BaRuZnGe2 (I-4m2)
functional: PBEsol
elastic stiffness constant C33: 61.59 GPa
elastic stiffness constant C44: 43.65 GPa
Drude ħω_p (rms average over x, y and z): 3.687 eV
unscreened plasma energy in the basal plane: 4.252 eV
ħω_p,c: 2.148 eV
product of resistivity and electron mean free path, averaged over directions: 16.45 10⁻¹⁶ Ω m²

RbCrS2 (R3m), biaxial ε_∥ = +2%, (10-10) plane
functional: r2SCAN
total magnetic moment per atom: 0.75 μB/atom

Al4NAs3 (Amm2), biaxial ε_∥ = +3%, (010) plane
functional: r2SCAN-L
volume: 20.0 Å³ per atom

Sr4In6O12Te (I-43m)
functional: LC-ωPBE
min. optical phonon freq. at Γ (imag. as negative): 38.15 1/cm

WVS2Se2 (P-6m2)
functional: r2SCAN+D3(BJ)
min. optical phonon freq. at Γ (imag. as negative): 24.89 1/cm

Li2InGaSe4 (I-4), under 6 GPa pressure
functional: r2SCAN
remark: without LO-TO splitting
maximum zone-center phonon frequency (no LO-TO splitting): 463 1/cm

Ta3AlC2 MAX phase, uniaxial [0001] strain of +0.5%
functional: PET-OMAD-S (machine-learned potential)
strain-induced change in total energy: 0.242 meV/atom
stress along the uniaxial loading direction (positive for tension): 1.235 GPa

Hg2Zn3S2Te3 (R3m)
functional: r2SCAN+SOC
remark: doubtful: it includes the strain energy of another functional's geometry
ΔH_f: -0.45 eV/atom

BaCdOPo (P63mc), biaxial ε_∥ = +0.75%, (10-10) plane
functional: PBEsol
theoretical bandgap: 0.66 eV

NiPtCu8 (P4/m)
functional: WC
DOS within ~0.4 eV of E_F: 0.464 states/eV per atom

Ca3MgCuAg (I4/mmm)
functional: BEEF-vdW
volume: 27.3 Å³ per atom

CaCd2Ga2N4 (Cm)
functional: PBEsol
min. optical phonon freq. at Γ (imag. as negative): 65.23 1/cm

Be2CuInTe4 (I-42m), on the lattice of Be2CuGaTe4
functional: PBEsol
theoretical bandgap: 0.65 eV

W2VSi2Ge (Cmmm)
functional: LAK
remark: doubtful: it includes the strain energy of another functional's geometry
ΔH_f: 0.25 eV/atom

V3PtN (Pm-3m)
functional: PET-MAD-S 1.6 (machine-learned potential)
volume: 12.1 Å³ per atom

NiAg3 (P4/mmm)
functional: LDA
in-plane ρ_0 × λ (⊥ c): 9.072 10⁻¹⁶ Ω m²
ρλ figure of merit for c-axis transport: 10.19 10⁻¹⁶ Ω m²